DFT results

According to ωB97X-D3(BJ), gaseous Mo(PH3)⁺ (sextet, cation of: (phosphine)molybdenum) has a Hirshfeld charge on the Mo atom of 0.63 e, a Hirshfeld charge on the phosphine ligand of 0.37 e, a Hirshfeld spin population on the Mo atom of 4.81 and a Hirshfeld spin population on the phosphine ligand of 0.19.
At the ωB97M-V//ωB97X-D3(BJ) level, gaseous Mn(OH) (name: hydroxomanganese) shows a Mn 4s share of the orbital emptied by vertical ionization of 75 %, a O 2p share of the orbital emptied by vertical ionization of 6 %, a share of the orbital emptied by vertical ionization that lies outside the free atoms' occupied shells of 14 % and a root-mean-square radius of the orbital emptied by vertical ionization of 1.7 Å.
According to B3LYP-D4/C-PCM with no outer waters, aqueous [YF2(OH)(H2O)4] (capped octahedral, singlet) has a O-H bond length of the most positive H of 0.970 Å, a zero-point energy of 286.9 kJ/mol and a coordination number of Y of 7.
At the HSE06 hybrid DFT level, an Ir interstitial defect (Ir_i) in beta-Si3N4 (net spin 1 μB at charge +2 and 2 μB at charge +1) (remark: a lower electronic state was found; such energies were too low in their lab check) shows a vertical emission energy if radiative (electron capture at charge +2) of 3.10 eV, a vertical photoionization energy (electron release from charge +1) of 5.34 eV, a vertical emission energy if radiative (hole capture at charge +1) of 0.43 eV and a vertical photoionization energy (hole release from charge +2) of 2.67 eV.
At the scalar-relativistic CCSD(T) level, the molybdenum–tungsten neutral-atom pair in isolation (lowest electronic state found, head-on collision, by centre-of-mass energy) (remark: not checked against measurements; lacks spin-orbit coupling, which matters here; less sure, as one determinant describes the pair poorly) shows a distance of closest approach (at 3 eV) of 1.586 Å, a distance of closest approach (at 10 eV) of 1.496 Å and a distance of closest approach (at 30 eV) of 1.352 Å.
According to r2SCAN+rVV10, a free-standing (100) film of 6 cation layers cut from antipolar orthorhombic (Pbca) Hf0.5Zr0.5O2 (indexed on a 10.0 × 5.2 × 5.1 Å cell, Hf and Zr in alternate planes, 1×2 cell, bare) (remark: not checked against measurements; the k-mesh can miss a band edge) has an electron affinity (from the bulk band edge, mean of both faces) of 3.36 eV.
At the r2SCAN molecular dynamics level, the recoil ejection of GeH from the surface of Si0.5Ge0.5(100), with OH on each dimer's Si and H on its Ge, on alternate sides of the row (kick along the outward normal to the group GeH as a whole, which has 1 Ge-Ge and 2 Ge-Si bonds to the surface and whose Ge lies 2.12 Å below the highest atom, 1.22 nm² cell at 0 K) (remark: not checked against measurements) shows an outward kinetic energy left to the Ge once it has escaped (estimated after a recoil of 8.166 eV) of 0.41 eV and an outward kinetic energy left to the Ge once it has escaped (estimated after a recoil of 8.799 eV) of 1.12 eV.
According to a collision-limit estimate on PBE0-D3(BJ), the gas-phase reaction BCl2 → BCl + Cl (remark: not checked against measurements) has a log10 of an upper bound on the high-pressure rate constant in s⁻¹ (200 °C) of -25.1, a log10 of an upper bound on the high-pressure rate constant in s⁻¹ (300 °C) of -18.0 and a log10 of an upper bound on the high-pressure rate constant in s⁻¹ (400 °C) of -13.0.
According to LAK + Landauer transport, C at the asymmetric 52.2° grain boundary (3 -4 0)/(2 -11 10) (Σ75) in bcc Mo (lowest arrangement found, 2.69 solute atoms per nm²) (remark: the same calculation in r2SCAN missed its lab check on pure metals' clean boundaries) has a specific resistance added to the clean boundary's of 0.084 fΩ m², a specific resistance of 1.08 fΩ m², a mean electron reflection probability (incident from the (3 -4 0) grain) of 55.5 %, a mean electron reflection probability (incident from the (2 -11 10) grain) of 54.8 % and a Landauer conductance per area of 0.5096 ×10¹⁵ S/m².
At the r2SCAN+rVV10 level, the band of the Si-O stretch of O bonded to Hf and Si (one mode per cell) at the reacting site after the step O-H* + Hf(OMe)4 → O-Hf(OMe)3* + MeOH on α-cristobalite SiO2(101) slab bearing 4.9 single silanols (≡Si-OH) per square nanometer of surface (1.6 nm² cell) (remark: the product may have lower forms) shows a mean length of the stretching bonds of 1.603 Å, a Cartesian force constant between the bond's two atoms (along the bond) of 27.4 eV/Å² and a share of the named motion in the band of 47 %.
At the a collision-limit estimate on ωB97M-V//PBE0-D3(BJ) level, the gas-phase reaction GeCl2(NH2)2 → GeCl(NH2)2 + Cl (remark: not checked against measurements) shows a log10 of an upper bound on the high-pressure rate constant in s⁻¹ (200 °C) of -26.7, a log10 of an upper bound on the high-pressure rate constant in s⁻¹ (300 °C) of -19.0 and a log10 of an upper bound on the high-pressure rate constant in s⁻¹ (400 °C) of -13.6.
According to ωB97M-V/SMD//B3LYP-D4, the fourth transition state in the aqueous cleavage of the Si-O bond of Si(OSiH3)(OH)2-OSiH3 (a cluster model of SiO2) by water (3 further explicit waters, in pure water, associative path; at this point: Si-O breaks) has a Si-O Wiberg bond order (bond to the leaving group) of 0.20, an intrinsic atomic orbital charge on the central Si of 1.91 e and an intrinsic atomic orbital charge on the leaving O of -0.87 e.
At the r2SCAN+rVV10 level, hydroxylated bixbyite In2O3(111), with 3.4 bridging OH per nm², after replacing 0.6 OH per nm² by Br (1.78 nm² cell) shows a number of broken back bonds in the cell of 0.0.
According to r2SCAN meta-GGA, a H–F defect pair (H_i–F_i) in wurtzite GaN (charge 0, Cs symmetry, local vibrational mode: the 6th highest of 8, in a phonon gap) (remark: its lab check passed, but had no case like this) has an isotope shift of the harmonic wavenumber (D in place of the defect's H) of -53.0 cm-1, a harmonic H/D wavenumber ratio (D in place of the defect's H) of 1.113 and an isotope shift of the harmonic wavenumber (¹⁵N in place of ¹⁴N at an N 1.01 Å from the defect's H) of -10.4 cm-1.
At the RPBE//r2SCAN+rVV10 level, the etch step (*NH)(*O)SiF2 + HF(g) + H2O(g) → (*O)SiF3···*NH2 + H2O(g) (HF adding across the Si-N back bond, with H2O as the proton's relay; once the site has reacted with 1 HF) on amorphous Si2N2O with NH2, OH and NH surface densities of 1.7, 3.4 and 3.4 nm⁻², respectively (at the Si that starts bonded to F at 1.58, F at 1.60, O at 1.62 and N at 1.68 Å, 1.18 nm² cell) (remark: r2SCAN+rVV10 missed its lab check on barriers; a lower path may exist; its edge-sharing tetrahedra may be unusually reactive; one patch of a glass that a learned potential made; one site of one small amorphous model; other bonds change too; the surface is metastable, as it has a lower form) shows a reverse barrier (from the adsorbed products) of 1.40 eV.
According to PBEsol + transition-state theory with r2SCAN vibrations, silicon-on-rhodium-site plus rhodium monovacancy pair in RhSi (space group Pnma) (remark: the same calculation in r2SCAN missed its lab check on diffusion in compounds; a lower path may exist) has a log10 of the defect's own diffusion coefficient in cm²/s at 300 °C (along a) of -26.5.
At the HSE06 on r2SCAN+rVV10 geometries level, a free-standing (011) film of 5 cation layers cut from polar orthorhombic (Pca21) ZrO2 (polar axis c, bare) (remark: this method missed its lab check; it may have no barrier to the lower form; only metastable; the k-mesh can miss a band edge) shows an ionisation energy (from the bulk band edge, polarization's positive face) of 6.18 eV and an ionisation energy (from the bulk band edge, polarization's negative face) of 7.61 eV.
According to r2SCAN ΔSCF on r2SCAN+rVV10 geometries, a Cl atom (bonded to 3 Co of the surface; one of 2 alike) of the adsorbed product of the step MoO2Cl* → MoO2* + Cl* (earlier: MoO2Cl2 dissociates at its bond to Cl) on clean (0001) surface of cobalt (coverage 1.19 per nm²) (remark: its lab check passed, but had no case like this; the product may have lower forms) has a core-level Cl 2p3/2 binding energy (from the Fermi level, calibrated to one measured line) of 198.60 eV.
According to r2SCAN ΔSCF on r2SCAN+rVV10 geometries, a surface Ru atom (bonded to 6 Al and 4 Ru, and to C and Co of the adsorbate; 0.2 Å above the adsorbate-free surface's top heavy atom; one of 2 alike) beside reacted dicobalt hexacarbonyl tert-butylacetylene (split into C10H9Co2O4 (on Al and Ru), 2 × CO (on Ru) and H (on Ru)) on clean (110) surface of RuAl (coverage 1.00 per nm²) (remark: its lab check passed, but had no case like this; other products may be lower) has a core-level Ru 3d5/2 binding-energy shift (relative to the substrate's own line) of 0.75 eV, an initial-state part of the Ru 3d5/2 shift (relative to the substrate's own line) of 0.56 eV and a final-state (screening) part of the Ru 3d5/2 shift (relative to the substrate's own line) of 0.19 eV.
According to r2SCAN+rVV10, the reaction Ru(EtCp)2 → C14H17Ru* + H* (by C-H scission; Ru(EtCp)2 = bis(ethylcyclopentadienyl)ruthenium) at a full inhibitor layer of 1,2,4-triazole (bound by triazole → C2H3N3*; 3.8 per nm²), less one molecule per cell, on bare ruthenium(0001) (1.57 nm² cell) (remark: not checked against measurements) has a transition-state energy (relative to the separated reactants) of -0.62 eV, an activation barrier (from the adsorbed state) of 0.46 eV, a shift of the transition-state energy by the inhibitor (inhibited less uninhibited surface, each at its best site) of 1.68 eV and a reaction energy (from the separated reactants to the adsorbed products) of -1.42 eV.
At the LAK on r2SCAN geometries level, an O atom (bonded to 1 Ga and 2 Zn; 2.92 Å from the defect) at an O vacancy (charge 0; the missing O was bonded to 2 Ga and 1 Zn; nearest metals Ga at 1.5 Å, Ga at 1.6 Å, Zn at 2.0 Å, Zn at 2.7 Å and Zn at 3.6 Å) in amorphous GaZnO_x (Ga/Zn = 1/2) (remark: such values missed their lab check; a learned potential made the glass) shows a quadrupole coupling C_Q of ¹⁷O of 5.01 MHz.
At the ωB97X-D3(BJ) level, gaseous Cu(CO)⁻ (singlet, in loosely held pieces, anion of: carbonylcopper) (remark: a ground state's spin is unsure) shows a Cu-C distance of 3.700 Å.
According to HSE06 hybrid DFT, As on Si's site next to interstitial F in diamond cubic Si (space group Fd-3m) (charge +1, spin 1/2, about Cs symmetry, nucleus: F with 2 Si at 1.73 to 1.84 Å, part of the defect, 1.84 Å from the atom with the most spin) (remark: this charge is never the stable one; probably depends on the cell's size) has a net spin on the atom (in its Voronoi cell) of 0.024 electrons, a net s spin on the atom (in its PAW sphere) of 0.002 electrons and a net p spin on the atom (in its PAW sphere) of 0.001 electrons.
At the ωB97M-V/SMD//B3LYP-D4 level, Si-O cleavage by aqueous HF2⁻ etchant in a SiF3-OB(OH)2 cluster model of BSG (borosilicate glass) (3 further explicit waters, etchant at 1 mol/L, associative path) (remark: this method missed its lab check) shows an electronic energy of the reactant complex relative to the separated reactants of -41.1 kJ/mol, an electronic energy of the first intermediate relative to the separated reactants (adduct) of -98.7 kJ/mol, an electronic energy of the second transition state relative to the separated reactants (Si-O forms and H transfer) of -78.9 kJ/mol, an electronic energy of the second intermediate relative to the separated reactants (adduct) of -104.1 kJ/mol, an electronic energy of the third transition state relative to the separated reactants (2 H transfers) of -87.5 kJ/mol and an electronic energy of the third intermediate relative to the separated reactants (adduct) of -93.4 kJ/mol.
At the HSE06 (relaxed in HSE06) level, the N_O defect in a-In-Ga-Zn-O with a cation ratio of In:Ga:Zn = 1:4:1 (at an O site originally bonded to Ga at 1.80 Å, Ga at 1.81 Å, Ga at 2.03 Å, Fermi level at the conduction band minimum, against ½N2 and ½O2) (remark: a learned potential made the glass; not checked against measurements, and a related check on crystals missed; one site in one model) shows a formation energy (charge 0) of 4.71 eV and a formation energy (charge -1) of 4.09 eV.
At the HSE06 (partly with r2SCAN force constants) + T-matrix and Boltzmann transport level, Mg at the In position (Mg_In) in ZnInGaO4 (space group R3m) (ordered model, charge -1, no free-carrier scattering, 1e20 defects/cm³, averaged over directions) (remark: the same calculation in r2SCAN missed its lab check on dopants that give free carriers; the defect's scattering is probably a little low; the real, disordered material conducts heat much less well) shows a lattice thermal conductivity at 300 K (free paths limited by boundaries to 20 nm) of 5.45 W/(m K), a lattice thermal conductivity at 300 K (free paths limited by boundaries to 100 nm) of 9.72 W/(m K) and a lattice thermal conductivity at 300 K (free paths limited by boundaries to 1000 nm) of 16.5 W/(m K).
According to HSE06 on r2SCAN geometries, heavily thallium-doped InAs (F-43m, 1.1×10²¹ dopant atoms/cm³ on 6.25% of the indium sites) (periodic array of neutral dopants, at the undoped r2SCAN+rVV10 lattice, no spin-orbit coupling) (remark: not checked against measurements) has a dopant scattering potential for electrons (rms matrix element times cell volume, between states 1.03 Å⁻¹ apart and 1.19 eV from the band edge) of 59 eV Å³.
At the rev-vdW-DF2 level, the decomposition of adsorbed SiH4 to adsorbed SiH3 and adsorbed H on silicon-terminated C54 TiSi2(111) with 10.3 preadsorbed chlorine atoms per square nanometer (1.36 nm² cell) (remark: this method missed its lab check on clean surfaces' barriers; the layer has a lower arrangement that the search missed; the surface itself rearranges; counts from the reactant's rearranged layer; the top may be too high, as its layer is in a higher form than the reactant's; may include a further rebuilding of the surface) shows an energy of the transition state relative to the gas-phase reactant of 0.79 eV.
According to DFT (PBEsol), an isolated Mo adatom on W(110) whose top layer contains Ge at a fraction of 1/4 (remark: not checked against measurements; the adatom is metastable, as it's lower once it enters or rearranges the surface; the added element's arrangement is assumed) has a hopping diffusion barrier in the easiest direction of 0.895 eV and a barrier for exchange with a surface atom of 0.304 eV.
According to PBEsol on r2SCAN geometries, Co at the Ta position (Co_Ta) in TaSi2 (space group P6222) (remark: not checked against measurements) has a solution energy (against bulk Co and bulk Ta) of 1.88 eV.
At the r2SCAN+rVV10 level, t-BaTiO3(001) (space group P4mm) between Rh-terminated RhAl(001) electrodes in short circuit (17 cation planes thick, ending in BaO, CsCl-type RhAl strained to fit the film, abrupt single-domain model, planes counted from the interface that the polarization points away from) (remark: not checked against measurements; the electrode is strained by up to 5.7%) shows a mean cation Bader charge in cation plane 13 of 1.56 e, a mean cation Bader charge in cation plane 14 of 2.29 e, a mean cation Bader charge in cation plane 15 of 1.56 e, a mean cation Bader charge in cation plane 16 of 2.27 e and a mean cation Bader charge in cation plane 17 of 1.50 e.
At the ωB97M-V/SMD//B3LYP-D4 with 12 explicit outer waters level, [GaF5(H2O)]²⁻(aq) (octahedral, singlet) shows a total intrinsic atomic orbital charge on the outer waters of -0.37 e.